Calculated properties

Calculations on the reaction Ru(PhEt)(chd)* → Ru(cyclo[C(CHCH3)CHCHCHCHCH])(chd)* + H* on Ru(0001) precovered with 7.5 CO per nm² (1.59 nm² cell, PhEt: ethylbenzene, chd: 1,3-cyclohexadiene) with harmonic transition-state theory on r²SCAN+rVV10//rev-vdW-DF2 (remark: the same calculation in rev-vdW-DF2 missed its lab check on clean surfaces' barriers; the barrier may be too high, as the path starts above the reactants' lowest state; any barrier to entering the layer is left out; may be too fast, as any rise to the separated fragments isn't counted) yield a log10 of the reaction probability per collision from the gas (300 °C, if the layer doesn't block it) of 0.0. With harmonic transition-state theory on r²SCAN+rVV10//rev-vdW-DF2, we obtain for the splitting of surface-bound N2H4 into 2 surface-bound NH2 fragments on the (321) face of molybdenum already carrying 9.0 CO per square nanometer (in-plane cell area 1.11 nm²) (remark: the same calculation in rev-vdW-DF2 missed its lab check on clean surfaces' barriers; the layer has a lower arrangement that the search missed; counts from the reactant's rearranged layer; the search may have missed a lower arrangement of the layer; any barrier to entering the layer is left out) a log10 of the reaction probability per collision from the gas (300 °C, if the layer doesn't block it) of 0.0. Calculations on the reaction Rh(EtCp)(chd)* → Rh(EtCp)* + chd* on Rh(211) precovered with 7.9 O per nm² (1.78 nm² cell, chd: 1,3-cyclohexadiene) with harmonic transition-state theory on rev-vdW-DF2 (remark: this method missed its lab check on clean surfaces' barriers; the layer rearranges into a higher form than its reference, and a lower one may exist; may be too fast, as any rise to the separated fragments isn't counted) yield a log10 of the reaction probability per collision from the gas (300 °C, if the layer doesn't block it) of 0.0. Calculations on bond cleavage in SiH4* to yield SiH3* and H* on Ir(111) with an acetylacetonate adlayer of 1.9 ligands nm⁻² (1.61 nm² cell, acac: acetylacetonate) with harmonic transition-state theory on rev-vdW-DF2 (remark: this method missed its lab check on clean surfaces' barriers; the path may rise further; any barrier to entering the layer is left out; only an estimate, as no saddle converged) yield a log10 of the reaction probability per collision from the gas (300 °C, if the layer doesn't block it) of -2.7.